| Formula | Space group | Method | Remark | Excess enthalpy over a mechanical mixture of P-3m1 HfSe<sub>2</sub> and P-3m1 HfTe<sub>2</sub> [meV/atom] |
|---|---|---|---|---|
| ordered HfTe<sub>0.5</sub>Se<sub>1.5</sub> | Cm, no. 8 | PBEsol | doubtful: it includes the strain energy of another functional's geometry | 4.945 |